Compound; Space group; System; Functional; Remark; Result
orthorhombic TaO2I; Cmcm, orthorhombic; ultrathin sheet, 1 layer; HSE06+D3; -; E_vac − E_VBM 6.1 eV
monoclinic Nb2TaMo2W4; C2/m, monoclinic; -; r²SCAN; -; E_form -0.1 eV per atom
hexagonal Au2Cu; P-62m, hexagonal; -; PBEsol; -; electronic density of states near the Fermi level (within about 0.2 eV) 0.296 states/eV per atom
pyrite-type GeN2; -; Ir substitutional on Ge (Ir(Ge)), 1 in 8; r2SCAN+rVV10; -; "computed width of the largest electronic gap close to EF 2.308 eV; computed highest occupied to lowest unoccupied eigenvalue gap 0.000 eV"
La6RhSn2; P-62m; (10-10) surface, 7.3 Å film; PBEsol; -; workfunction 2.8 eV
tetragonal Pd12CuSn3; P4/mmm, tetragonal; neutral Cu antisite on the Pd site (Cu(Pd)) (site 2 of 5), 32-atom cell; r²SCAN; -; "avg. 1NN radial relaxation around the defect (+ outward, − inward) -0.040 Å; maximum host-atom displacement 0.067 Å"
monoclinic PdV2S2Se4; C2/m, monoclinic; -; LDA; -; electronic density of states near the Fermi level (within about 0.4 eV) 0.329 states/eV per atom
tetragonal Cd2Hg3Zn3Te8; P-4, tetragonal; Al substitutional on Zn (Al(Zn)) (site 2 of 2), 1 in 6; r²SCAN; -; "unit cell dimension a 6.468 Å; lattice parameter c 12.65 Å; average bond length at the dopant site (4 nearest neighbors) 2.665 Å; relative change in volume per atom 1.185 %"
tetragonal MnGaAl2; I4/mmm, tetragonal; -; r²SCAN; -; net spin moment 0.6 μB/atom
orthorhombic Mg2ZnO3; Cmmm, orthorhombic; -; MACE-MPA-0 (machine-learned potential); -; E_form -2.4 eV per atom
orthorhombic YZn2Ge2; Cmcm, orthorhombic; -; r2SCAN+SOC; -; E_form -0.4 eV per atom
Hf4CuP; P4/mcc; Zn substituting for Cu, 1 in 4; SOGGA; -; electronic density of states near the Fermi level (within about 0.4 eV) 0.822 states/eV per atom
CsHg2GaTe4; I222; (001) surface, 18.9 Å film; PBEsol+D3; doubtful: it includes the strain energy of another functional's geometry; specific surface energy 0.3 J/m2
orthorhombic Ti3Ru4Al; Pmmm, orthorhombic; neutral Ru antisite on the Al site (Ru(Al)), 32-atom cell, from the pure elements; HSE06; doubtful: it includes the strain energy of another functional's geometry; formation energy 3.0 eV
hexagonal ScAgSn; P63mc, hexagonal; -; HSE06; doubtful: it includes the strain energy of another functional's geometry; E_form -0.5 eV per atom
tetragonal MgCu2GeTe4; I-42m, tetragonal; Ag substitutional on Cu (Ag(Cu)), 1 in 10; HSE06; -; "computed width of the largest electronic gap close to EF 0.964 eV; computed highest occupied to lowest unoccupied eigenvalue gap 0.964 eV"
SrCaSi; F-43m; (110) surface, 5.2 Å film; evGW0@r2SCAN; -; computed band gap 1.4 eV
monoclinic Sr2Bi2O2S3(010) surface; C2/m, monoclinic; 7.9 Å film; SCAN+rVV10; -; EA 2.6 eV
gahnite (ZnAl2O4); -; Nb substitutional on Zn (Nb(Zn)), 1 in 8; LDA; doubtful: it includes the strain energy of another functional's geometry; substitutional energy 4.3 eV
VFe2Pt2; -; (001) film, about 8 Å thick ({110} on the underlying tetragonal axes), with Ir for the outermost Pt; PBEsol; doubtful; computed band gap 0.0 eV
tetragonal Co2AuS4; I41/amd, tetragonal; -; r²SCAN; -; electronic density of states near the Fermi level (within about 0.4 eV) 0.422 states/eV per atom
monoclinic Pb5SSe2Te2; C2/m, monoclinic; neutral interstitial Cu (Cu(i)), 30-atom cell; HSE06; -; "computed width of the largest electronic gap close to EF 0.911 eV; computed highest occupied to lowest unoccupied eigenvalue gap 0.000 eV"
trigonal CrSeBr; P3m1, trigonal; ultrathin sheet, 3 layers; r2SCAN+rVV10; -; cleavage energy Ecl 0.3 J/m2
rhombohedral Nb2CrFe3; R-3m, rhombohedral; -; PBEsol+DMFT; -; "maximum PM-phase persistent d-shell moment 0.403 Bohr magnetons; highest instantaneous on-site magnetic moment of the d electrons 1.980 Bohr magnetons"
NbNi2Al; P4/mmm; (110) surface, 5.9 Å film; optB88-vdW; doubtful: it includes the strain energy of another functional's geometry; specific surface energy 2.2 J/m2
HfRh6Sb; P4/mmm; neutral Sb vacancy, 32-atom cell, from the pure elements; PBEsol; -; formation energy 4.0 eV
monoclinic ordered NbAs0.5P0.5; Pc, monoclinic; Ta substitutional on Nb (Ta(Nb)) (next to 1 As and 5 P), 1 in 16; PET-OMat-S (machine-learned potential); -; substitutional energy 0.2 eV
orthorhombic La2Ag3CuAl4; C222, orthorhombic; Sr substitutional on La (Sr(La)), 1 in 6; HSE06; -; electronic density of states near the Fermi level (within about 0.4 eV) 0.464 states/eV per atom
hexagonal ScSb(11-20) surface; P63/mmc, hexagonal; 8.2 Å film; PBEsol; -; specific surface energy 1.1 J/m2
layered perovskite K2ZnF4; -; Cl substitutional on F (Cl(F)) (6-fold site), 1 in 20; HSE06; -; "unit cell dimension a 4.189 Å; lattice parameter c 13.12 Å; average bond length at the dopant site (2 nearest neighbors) 2.361 Å; relative change in volume per atom 4.791 %"
monoclinic RbKGa2H2; Cm, monoclinic; -; r²SCAN; -; volume per atom 23 Å3/atom
L12 TiIr3; Pm-3m; -; PBEsol; -; E_form -0.7 eV per atom